Calculated properties

formula; symmetry; theory; crystal density [g/cm3]; energy relative to competing phases [meV/atom]; atomisation energy per atom [eV per atom]; density of states at the Fermi energy [per eV per atom]
Fe21Mo2C6; Fm-3m; r2SCAN; 8.22; 164; 5.20; 0.56